Task: estimate the PBE result for the (110) surface of BeZnO2 (I-42d) (4.6 Å film).
Answer: conduction band minimum below the vacuum level 3.54 eV

Q: What does PBEsol give for a (110) slab of MnZn (Pm-3m) (4.2 Å film)?
A: The surface formation energy is 1.81 J m-2.

Q: What does PBEsol give for RhCd2 (P4/mmm) (under -0.8% of biaxial strain in the (001) plane)?
A: The density of states within about 0.4 eV of the Fermi energy is 0.376 states/eV per atom.

Task: estimate the MACE-MPA-0 (machine-learned potential) result for an atomically thin sheet of GaCCl (P-3m1) (1 layer) (remark: doubtful: it includes the strain energy of another functional's geometry).
Answer: formation enthalpy -0.14 eV atom⁻¹

Task: estimate the PBEsol0 result for ordered Sn0.5Si0.5O2 (P2_1).
Answer: calculated Eg 4.90 eV

Task: estimate the optB88-vdW result for Ge2Se3S (P1) (remark: doubtful: it includes the strain energy of another functional's geometry).
Answer: formation enthalpy -0.23 eV atom⁻¹

Q: What does rigid-ion Morse (force field) give for Co2TiSnO6 (R3)?
A: The G_VRH is 66.24 GPa, the aggregate Young's modulus Y (VRH) is 172.9 GPa, the stiffness matrix element C11 is 296.8 GPa, the stiffness matrix element C12 is 116.7 GPa, the stiffness matrix element C13 is 73.88 GPa and the stiffness matrix element C33 is 230.0 GPa.

Q: What does PBE give for the (111) surface of Fe (Fm-3m) (5.9 Å film) (remark: doubtful: it includes the strain energy of another functional's geometry)?
A: The surface formation energy is 2.65 J m-2.
Experimentally, Fe (δ, Im-3m) has a mean surface energy of 2.08 J/m² (at the melting point).

Task: estimate the HSE06@PBE result for niobia (Pmmn).
Answer: calculated Eg 4.18 eV
In experiments on Nb2O5 (phase not stated), the band gap is 3.4 eV (n-type).

Task: estimate the WC result for the (100) surface of Fe2As (P4/nmm) (3.6 Å film).
Answer: density of states within about 0.2 eV of the Fermi energy 0.810 states/eV per atom, electron spin polarization in an energy window around EF -46.07 % and maximum atom-resolved spin moment 2.205 μB

Q: What does PBE give for titania (Pnma)?
A: The calculated min. direct gap is 3.184 eV.
When TiO2 (anatase, I41/amd) is measured, the smallest direct gap is 3.5 eV.

Q: What does LDA give for the (110) surface of CsCl-type RuSi (Pm-3m) (10.2 Å film)?
A: The work function is 5.24 eV.